Computed values

At the LDA level, a Ge_Si center in CaFe2Si2 (space group I4/mmm) (1 out of 10) shows a density of electronic states g(E) within roughly 0.4 eV on either side of the Fermi level of 0.911 states/eV per atom, a spin polarisation of the electronic states near the Fermi level of -46.12 %, a total spin magnetic moment of the cell of 12.5 Bohr magnetons and a largest local spin magnetic moment μ_spin of 1.332 Bohr magnetons. At the r2SCAN level, a C_N center (site 6 of 6) in HfN6TiZr4 (space group P4mm) (1 out of 24) shows a density of electronic states g(E) within roughly 0.4 eV on either side of the Fermi level of 0.341 states/eV per atom. At the r2SCAN+SOC level, AlAuHfNi (space group P-3m1) shows a density of electronic states g(E) within roughly 0.4 eV on either side of the Fermi level of 0.411 states/eV per atom. According to r2SCAN, Al7Cu (space group Fm-3m) has a density of electronic states g(E) within roughly 0.4 eV on either side of the Fermi level of 0.344 states/eV per atom. At the r2SCAN-L level, a neutral O_i center in Al4CaMg8 (space group C2/m) (26-site supercell) shows a density of electronic states g(E) within roughly 0.4 eV on either side of the Fermi level of 0.361 states/eV per atom. According to PBEsol, a Pt_Co center (next to 9 Co and 3 Mo) in Co5Mo (space group P-62m) (1 out of 30) has a density of electronic states g(E) within roughly 0.4 eV on either side of the Fermi level of 1.197 states/eV per atom, a spin polarisation of the electronic states near the Fermi level of -15.00 % and a largest local spin magnetic moment μ_spin of 0.947 Bohr magnetons. At the r2SCAN level, a neutral Sc vacancy in ScZrRu2 (space group Fm-3m) (32-atom cell) shows a density of electronic states g(E) within roughly 0.4 eV on either side of the Fermi level of 0.616 states/eV per atom. According to PBEsol, a neutral V_Cr center in CrO2Sn (space group R-3m) (28-site supercell) has a density of electronic states g(E) within roughly 0.4 eV on either side of the Fermi level of 0.318 states/eV per atom, a spin polarisation of the electronic states near the Fermi level of 65.93 %, a total spin magnetic moment of the cell of 15.49 Bohr magnetons and a largest local spin magnetic moment μ_spin of 2.229 Bohr magnetons. At the PBEsol level, a neutral Zr-on-Ti antisite (site 2 of 2) in HfZrTiN3 (space group P2/m) (24-atom cell) shows a density of electronic states g(E) within roughly 0.4 eV on either side of the Fermi level of 0.331 states/eV per atom. According to rSCAN, an In_Zn center in PtSrZn (space group P6_3/mmc) (1 out of 8) (remark: doubtful) has a density of electronic states g(E) within roughly 0.4 eV on either side of the Fermi level of 0.356 states/eV per atom. At the HSE03 level, an In_Cu center (12-fold site) in η-carbide-type Cu3OTi3 (1 out of 12) (remark: doubtful: the average over energy may be far from the value at the Fermi level itself, and can even change the other way) shows a density of electronic states g(E) within roughly 0.4 eV on either side of the Fermi level of 0.654 states/eV per atom. At the HISS level, a neutral Ti_V center in MnTiV2 (space group Immm) (36-site supercell) shows a density of electronic states g(E) within roughly 0.4 eV on either side of the Fermi level of 0.682 states/eV per atom.